Computed values

Formula; System; Method; Remark; Result
isolated Mo atom on defective free-standing ML 1H-TaS2 (one V_S, upper S sublayer); TS for passing through the sheet; rev-vdW-DF2; -; sheet deformation energy 3.57 eV
one Cs atom on a free-standing 1H-WS2 sheet with an isolated W vacancy; TS for passing through the sheet; r2SCAN+rVV10; -; sheet deformation energy 2.60 eV
one Ar atom on free-standing graphene with a divacancy whose 4 rim atoms are replaced by N; at the saddle point for passage through the sheet; r2SCAN+rVV10; -; "deformation energy E_def of the sheet 2.94 eV; net spin magnetisation 0.00 μB"
lone Pt atom on a substrate-free pristine 1H-MoSe2 single layer; TS for passing through the sheet; r2SCAN+rVV10; the top is a crossing of two electronic states; sheet deformation energy 5.61 eV
one Re atom on defect-free freestanding single-layer 1T-ZrS2; TS for passing through the sheet; r2SCAN+rVV10; -; sheet deformation energy 4.34 eV
one Cr atom on free-standing pristine monolayer h-BN, at 4% biaxial tension; at the transition state for passing through; r2SCAN+rVV10; -; sheet deformation energy 10.92 eV
one Li atom on free-standing monolayer 1H-MoS2 with a vacancy of one Mo and three of its S neighbours (cut from the upper face); at the transition state for passing through; r2SCAN+rVV10; -; sheet deformation energy 0.71 eV
one Al atom on free-standing pristine monolayer h-BN, at 4% biaxial tension; TS for passing through the sheet; r2SCAN+rVV10; -; sheet deformation energy 9.78 eV